Q: What does r2SCAN+U+rVV10 shifted to the HSE06 gap give for Na6TiI8 in R-3m?
A: The energy at which direct absorption first reaches 10 per micrometre is 5.16 eV, the optical absorption coefficient for vertical transitions at a wavelength of 589 nm is 0.00 per μm and the ideal solar cell efficiency for a 0.5 μm thick absorber with direct absorption only is 0.6 %.

Q: What does r2SCAN shifted to the HSE06 gap give for K₄MgNp₃O₁₂ in Im3̄m, No. 229?
A: The energy at which direct absorption first reaches 10 per micrometre is 4.54 eV, the optical absorption coefficient for vertical transitions at a wavelength of 589 nm is 0.00 per μm and the ideal solar cell efficiency for a 0.5 μm thick absorber with direct absorption only is 0.0 %.

Task: estimate the r2SCAN shifted to the HSE06 gap result for double perovskite Ba₂ScTaO₆ in Fm3̄m, No. 225.
Answer: energy at which direct absorption first reaches 10 per micrometre 5.35 eV, optical absorption coefficient for vertical transitions at a wavelength of 589 nm 0.00 per μm and ideal solar cell efficiency for a 0.5 μm thick absorber with direct absorption only 0.0 %

Q: What does r2SCAN+rVV10 shifted to the HSE06 gap give for Fr2PtCl6 in Fm-3m?
A: The energy at which direct absorption first reaches 10 per micrometre is 4.18 eV, the optical absorption coefficient for vertical transitions at a wavelength of 589 nm is 0.00 per μm and the ideal solar cell efficiency for a 0.5 μm thick absorber with direct absorption only is 0.5 %.

Q: What does r2SCAN shifted to the HSE06 gap give for Ba₂CeSnO₆ in Fm3̄m, No. 225?
A: The energy at which direct absorption first reaches 10 per micrometre is 4.62 eV, the optical absorption coefficient for vertical transitions at a wavelength of 589 nm is 0.00 per μm and the ideal solar cell efficiency for a 0.5 μm thick absorber with direct absorption only is 0.0 %.

Task: estimate the r2SCAN shifted to the HSE06 gap result for gadolinium gallium garnet (GGG).
Answer: energy at which direct absorption first reaches 10 per micrometre 6.14 eV, optical absorption coefficient for vertical transitions at a wavelength of 589 nm 0.00 per μm and ideal solar cell efficiency for a 0.5 μm thick absorber with direct absorption only 0.0 %

Q: What does r2SCAN shifted to the HSE06 gap give for NaRa₂AmO₆ in Fm3̄m, No. 225?
A: The energy at which direct absorption first reaches 10 per micrometre is 4.50 eV, the optical absorption coefficient for vertical transitions at a wavelength of 589 nm is 0.00 per μm and the ideal solar cell efficiency for a 0.5 μm thick absorber with direct absorption only is 0.0 %.

Task: estimate the r2SCAN+U+rVV10 shifted to the HSE06 gap result for TiVCl₆ in P3̄1m, No. 162.
Answer: energy at which direct absorption first reaches 10 per micrometre 1.51 eV and ideal solar cell efficiency for a 0.5 μm thick absorber with direct absorption only 21.2 %

Q: What does r2SCAN+U shifted to the HSE06 gap give for Be₃Mn₄Ge₃O₁₂Se in P4̄3n, No. 218?
A: The energy at which direct absorption first reaches 10 per micrometre is 5.54 eV, the optical absorption coefficient for vertical transitions at a wavelength of 589 nm is 0.00 per μm and the ideal solar cell efficiency for a 0.5 μm thick absorber with direct absorption only is 0.0 %.

Task: estimate the r2SCAN+rVV10 shifted to the HSE06 gap result for (C₆H₆O₂)(C₁₀H₂N₄) in P1̄, No. 2.
Answer: energy at which direct absorption first reaches 10 per micrometre 1.76 eV and ideal solar cell efficiency for a 0.5 μm thick absorber with direct absorption only 14.6 %

Task: estimate the r2SCAN+rVV10 shifted to the HSE06 gap result for Cs6MgCl8 in Fm-3m.
Answer: energy at which direct absorption first reaches 10 per micrometre 7.23 eV, optical absorption coefficient for vertical transitions at a wavelength of 589 nm 0.00 per μm and ideal solar cell efficiency for a 0.5 μm thick absorber with direct absorption only 0.0 %

Q: What does r2SCAN shifted to the HSE06 gap give for Fr2KAmF6 in Fm-3m?
A: The energy at which direct absorption first reaches 10 per micrometre is 7.70 eV, the optical absorption coefficient for vertical transitions at a wavelength of 589 nm is 0.00 per μm and the ideal solar cell efficiency for a 0.5 μm thick absorber with direct absorption only is 0.1 %.

Q: What does r2SCAN shifted to the HSE06 gap give for K₄BaU₃O₁₂ in Im3̄m, No. 229?
A: The energy at which direct absorption first reaches 10 per micrometre is 4.35 eV, the optical absorption coefficient for vertical transitions at a wavelength of 589 nm is 0.00 per μm and the ideal solar cell efficiency for a 0.5 μm thick absorber with direct absorption only is 0.0 %.

Task: estimate the r2SCAN+rVV10 shifted to the HSE06 gap result for C₃₈H₂₀N₄O₂ in P1̄, No. 2.
Answer: energy at which direct absorption first reaches 10 per micrometre 1.39 eV and ideal solar cell efficiency for a 0.5 μm thick absorber with direct absorption only 22.1 %

Q: What does r2SCAN+U shifted to the HSE06 gap give for BaSmFe2O5 in P4/mmm?
A: The energy at which direct absorption first reaches 10 per micrometre is 1.65 eV and the ideal solar cell efficiency for a 0.5 μm thick absorber with direct absorption only is 27.2 %.

Task: estimate the r2SCAN shifted to the HSE06 gap + spin-orbit coupling result for FrY3F10 in Fm-3m.
Answer: energy at which direct absorption first reaches 10 per micrometre 9.96 eV, optical absorption coefficient for vertical transitions at a wavelength of 589 nm 0.00 per μm and ideal solar cell efficiency for a 0.5 μm thick absorber with direct absorption only 0.0 %

Q: What does r2SCAN shifted to the HSE06 gap give for LiEu₂(CN₂)I₃ in Fd3̄m, No. 227?
A: The energy at which direct absorption first reaches 10 per micrometre is 3.79 eV, the optical absorption coefficient for vertical transitions at a wavelength of 589 nm is 0.00 per μm and the ideal solar cell efficiency for a 0.5 μm thick absorber with direct absorption only is 2.2 %.

Q: What does r2SCAN+rVV10 shifted to the HSE06 gap give for K₆SrBr₈ in Fm3̄m, No. 225?
A: The energy at which direct absorption first reaches 10 per micrometre is 6.50 eV, the optical absorption coefficient for vertical transitions at a wavelength of 589 nm is 0.00 per μm and the ideal solar cell efficiency for a 0.5 μm thick absorber with direct absorption only is 0.0 %.

Q: What does r2SCAN shifted to the HSE06 gap give for cesium manganese(II) hexacyanoferrate(II) in Fm3̄m, No. 225?
A: The energy at which direct absorption first reaches 10 per micrometre is 5.33 eV, the optical absorption coefficient for vertical transitions at a wavelength of 589 nm is 0.00 per μm and the ideal solar cell efficiency for a 0.5 μm thick absorber with direct absorption only is 0.0 %.

Q: What does r2SCAN+U shifted to the HSE06 gap give for Tl3Co(NO2)6 in Fm-3?
A: The energy at which direct absorption first reaches 10 per micrometre is 3.27 eV, the optical absorption coefficient for vertical transitions at a wavelength of 589 nm is 0.00 per μm and the ideal solar cell efficiency for a 0.5 μm thick absorber with direct absorption only is 3.5 %.

Task: estimate the r2SCAN+U shifted to the HSE06 gap result for dipotassium hexafluoronickelate in Fm3̄m, No. 225.
Answer: energy at which direct absorption first reaches 10 per micrometre 4.94 eV, optical absorption coefficient for vertical transitions at a wavelength of 589 nm 0.00 per μm and ideal solar cell efficiency for a 0.5 μm thick absorber with direct absorption only 0.0 %

Task: estimate the r2SCAN+U+rVV10 shifted to the HSE06 gap result for Cs₂MnSnCl₆ in Fm3̄m, No. 225.
Answer: energy at which direct absorption first reaches 10 per micrometre 4.04 eV, optical absorption coefficient for vertical transitions at a wavelength of 589 nm 0.00 per μm and ideal solar cell efficiency for a 0.5 μm thick absorber with direct absorption only 0.8 %

Q: What does r2SCAN shifted to the HSE06 gap give for Rb2NdPuO6 in Fm-3m?
A: The energy at which direct absorption first reaches 10 per micrometre is 3.28 eV, the optical absorption coefficient for vertical transitions at a wavelength of 589 nm is 0.00 per μm and the ideal solar cell efficiency for a 0.5 μm thick absorber with direct absorption only is 2.5 %.

Task: estimate the r2SCAN shifted to the HSE06 gap result for pyrochlore indium digermanate.
Answer: energy at which direct absorption first reaches 10 per micrometre 4.68 eV, optical absorption coefficient for vertical transitions at a wavelength of 589 nm 0.00 per μm and ideal solar cell efficiency for a 0.5 μm thick absorber with direct absorption only 0.0 %